Task: estimate the SevenNet-0 (machine-learned potential) result for the titanium(IV) oxide-II (010) surface (film thickness 8.1 Å).
Answer: surface energy 0.71 J/m²
In the lab, TiO2 (rutile, P42/mnm) shows a mean surface energy of 2.2 J/m² (anhydrous surface).